Computed values

SiH3(NEt2) adsorbed on Si(111), with one H on each top Si atom, intact molecule, surface coverage 0.87 nm^-2; r2SCAN+rVV10; surface distortion energy: 0.00 eV; energy cost of distorting the adsorbate from its free geometry to its adsorbed geometry: 0.02 eV; ΔE_int of the deformed adsorbate and slab: -0.37 eV; dispersion component of the adsorption energy from the nonlocal correlation functional: -0.30 eV
GaP, O_P-S_P complex, charge +1, spin 1/2, about Cs symmetry, nucleus: Ga with 4 P at 2.35 to 2.36 Å, 3.93 Å from the atom with the most spin, mean of 2 alike; HSE (remark: this charge is never the stable one; the isotropic part lacks core polarization); A_iso(⁶⁹Ga): 82.3 MHz; axial hyperfine coupling constant b of ⁶⁹Ga (with A∥ = a + 2b): 5.55 MHz
amorphous HfO2 with 6.7 F atoms/nm², Cl atom (bonded to Hf; one of 3 alike) of intact adsorbed HfCl4, areal coverage of 0.84 per square nanometer; r2SCAN ΔSCF on r2SCAN+rVV10 geometries (remark: not checked against measurements; one small patch, and a learned potential made the glass; the surface is metastable, as it has a lower form; a bond of the surface opens); Cl 2p3/2 core-electron binding energy shift (ΔCEBE) relative to Cl bound to Hf in an isolated HfCl4 molecule: -2.05 eV; Cl 2p3/2 CLS in the initial-state approximation, relative to Cl bonded to Hf in isolated HfCl4 molecules: -1.14 eV; electronic relaxation part of the chlorine 2p3/2 XPS shift, referenced to Cl attached to Hf in HfCl4 vapour: -0.91 eV
beta-Ga2O3 (C2/m), C on O's site next to a vacancy of O, on the O site with 4 Ga neighbours at a mean 2.01 Å and the O site with 3 Ga neighbours at a mean 1.87 Å, net spin 0 μB at charge +2 and 1 μB at charge +1, in a metastable form at charge +1; r²SCAN (remark: one charge is never the lowest (negative U); one vibration describes it poorly; from an extrapolated curve; such barriers missed their lab check, and real ones can be far lower); classical activation energy for electron capture at charge +2, from the CC diagram: 0.49 eV; nonradiative electron capture barrier in the Marcus approximation, charge state +2 before capture: 0.24 eV
Ag(111) (clean surface), ordered monolayer of the phosphonic acid C7H9O3P (R-PO(OH)2 → RPO3H* + ½ H2, R = benzyl), packing density 4.63 molecules/nm², 2 per supercell; rev-vdW-DF2 (remark: this kind of calculation missed its lab check; such changes were mostly too negative); work function shift ΔΦ on coating: -0.09 eV
H2O2/NH3-mediated oxidation of the Ge-Ge bond of Ge(GeH3)2(OH)-GeH3 (cluster model for Ge) in water, microsolvated by 3 additional waters, 1 M etchant with its components preassociated, oxidation via a stepwise route; ωB97M-V/C-PCM//B3LYP-D4 (remark: this method missed its lab check; the change with temperature is unreliable; ωB97M-V's barriers for Ge and SiGe are far above those from measured etch rates); log10 k (Eyring, per bond, k in s⁻¹, 80 °C, 1 M preassociated etchant): -5.1
addition reaction OsO4 + SiH2Cl2 → OsO3(SiH2ClO)Cl in the gas phase; r2SCAN-D4//ωB97X-D3(BJ) (remark: not checked against measurements); enthalpy of the singlet transition state relative to the separated reactants at 298 K: 95.6 kJ/mol
MgO (Fm-3m, #225), O knock-on, 6 Mg nearest neighbours, 184-atom supercell at 0 K, initial velocity ~3° from [211] and 33° from the vector to one of those neighbours, aimed to miss the Mg atom 1.8 Å ahead by 1.1 Å; r2SCAN molecular dynamics; peak kinetic energy of any non-PKA atom (39.1 eV recoil): 14.2 eV
amorphous indium-zinc oxide (1:2 In:Zn), O atom (bonded to 2 In and 1 Zn; 2.90 Å from the defect) at an O vacancy with one H 2.4 Å away (charge -1; as H on metal; the missing O was bonded to 2 In and 2 Zn; the metals nearest to the vacant site are In at 1.8 Å, Zn at 2.2 Å, In at 2.4 Å, Zn at 2.4 Å and Zn at 3.5 Å); r²SCAN (remark: not checked against measurements; a learned potential made the glass; it may ionize in a larger cell; metals trap two of the electrons, and in HSE06 such forms are almost never as stable as charge +1; without the cell's charged background, about 0.2 eV higher per unit of positive charge; with the core hole its sign may differ); ΔE_B(O 1s, initial state) with respect to the pristine-film O average: 0.25 eV; initial-state chemical shift of the O 1s XPS binding energy from the same atom's defect-free value: -0.14 eV
(110) surface of germanium with every outermost atom terminated by a single hydrogen atom, etch step (*Ge)(*GeH)2Ge• + BCl3(g) → (*Ge)(*GeH)2GeCl + BCl2(g) (the dangling bond taking Cl from BCl3), in-plane cell area of 1.36 nm²; r2SCAN+rVV10 (remark: its k-points omit Γ, so the gap may be too wide); E_LUMO of the reacted slab (E_vac = 0, any gas product removed): -3.07 eV
hydroxylated α-Al2O3(0001) surface with 15.3 bridging OH groups per nm², C atom (in a molecule with no bond to the surface; bonded to 3 H and Si; one of 6 alike) of intact adsorbed SiMe3(NHSiMe3), areal coverage of 0.73 per square nanometer; HSE06 ΔSCF on r2SCAN+rVV10 geometries (remark: not checked against measurements); core-level C 1s binding-energy shift (relative to C bonded to 3 H and Si in gaseous SiMe3(NHSiMe3)): -1.13 eV
Hf/Os(0001) (single adatom); RPBE (remark: the same calculation in r2SCAN+rVV10 missed its lab check on metal adatoms); E_ad, free-atom reference (negative for exothermic adsorption): -6.755 eV
anatase TiO2(001) surface hydroxylated with 4.7 singly coordinated (terminal) OH per nm², reaction OH* + MeOH → OMe* + H2O (surface group's replacement), surface supercell of 1.28 nm²; transition-state theory on r2SCAN+rVV10 (remark: not checked against measurements; the products lie above the transition state); log₁₀ of the rate of crossing the barrier from the gas, per free site, in s⁻¹, at p = 1 Torr and T = 400 °C: 4.6; log10 of the rate coefficient in s⁻¹ for crossing the barrier out of the adsorbed state at 100 °C: 8.3; log10 of the rate coefficient in s⁻¹ for crossing the barrier out of the adsorbed state at 200 °C: 9.3; log10 of the rate coefficient in s⁻¹ for crossing the barrier out of the adsorbed state at 300 °C: 9.9; log10 of the rate coefficient in s⁻¹ for crossing the barrier out of the adsorbed state at 400 °C: 10.4
unsupported (111) nanosheet comprising 6 cationic layers of orthorhombic Pca21-ZrO2, polar axis c, with 1 × (OH⁻ added on the positive face and H⁺ added on the negative face), doped with 2 N for O and 1 O vacancy per 46 Å² cell, dopants in the outermost cation layer at the polarization's negative face; r2SCAN on r2SCAN+rVV10 geometries (remark: the same calculation in r2SCAN+rVV10 missed its lab check; includes a lasting rearrangement of the host; the doped film is only metastable with the dopants in the middle); dopant segregation energy with respect to the film centre (negative if favourable): -0.691 eV per N
GaN, In_Ga-Sn_Ga complex, charge +1, atom: In with 4 N at 2.09 to 2.13 Å, part of the defect; PBEsol ΔSCF on r2SCAN geometries (remark: such values missed their lab check, which had only other elements); In 3d BE shift referenced to the indium-on-gallium defect with charge 0: 0.44 eV
asymmetric-dimer Si0.5Ge0.5(100)-p(2×2) dosed from the pristine state to 13.1 adsorbed H per nm², reaction H(g) → H(surface), cell area 1.23 nm²; HSE06//r2SCAN+rVV10 (remark: r2SCAN+rVV10 missed its lab check on metals; a rebuilt layer, which a real surface needn't reach; one random arrangement of the alloy); average ΔE of reaction over the coverage range from zero to the present coverage: -2.69 eV